With r2SCAN+rVV10, we obtain for a Si dangling bond (backed by two Si and one O) near the interface of La-doped HfO2/SiO2 on Si(001) (0.4 Å into the Si from interface 4, the lower (001) face of Si against SiO2, total charge 0, reaction: Si• + H2 → Si-H + H) (remark: one path at one site in one model; the same calculation in HSE06 missed its lab check) an energy of the separated products relative to the separated reactants of 0.99 eV.